## cubic Hf4S [Pm-3m]
SCAN+rVV10 results
volume: 21 A^3/atom

## tetragonal TiSiP [P4/nmm]
SevenNet-l3i5 (machine-learned potential) results
volume: 15 A^3/atom

## monoclinic Sn2MnSe3S3 [Cm]
rVV10 results
volume: 24 A^3/atom

## rhombohedral Mg2Hg2ZnSe5 [R3m]
PBEsol results
volume: 27 A^3/atom

## Rb3CrH6 [Fm-3m]
PBEsol results
volume: 17 A^3/atom

## orthorhombic Nb6MoNi5 [Immm]
MACE-MPA-0 (machine-learned potential) results
volume: 15 A^3/atom

## In3AlP4 [R-3m], at 6 GPa
r2SCAN results
volume: 18 A^3/atom

## rhombohedral CoCuAl5 [R3m]
EAM (force field) results
remark: doubtful: it relaxed to a cell whose proportions differ from the given one's by over 8%
volume: 15 A^3/atom

## triclinic Pd6CuAuIn2 [P-1], +1.6% biaxial strain in the (001) plane
r2SCAN results
volume: 16 A^3/atom

## triclinic Y3CuSe6 [P-1], +2% uniaxial strain along [001]
LDA results
volume: 23 A^3/atom

## cubic Cs2LiRhF6 [Fm-3m]
rSCAN results
volume: 16 A^3/atom

## rhombohedral Cd5Se4Te [R3m], +1% biaxial strain in the (11-20) plane
r2SCAN results
volume: 30 A^3/atom

## Au3TaTe4 [P-42m]
PBEsol results
volume: 27 A^3/atom

## tetragonal ZnTi4In5 [P4/mmm]
MACE-MPA-0 (machine-learned potential) results
volume: 19 A^3/atom

## monoclinic ScZr5 [Cm], at 0.5 GPa
SevenNet-0 (machine-learned potential) results
volume: 23 A^3/atom

## monoclinic Mg2Ni3O8 [C2/m]
HSE06 results
volume: 10 A^3/atom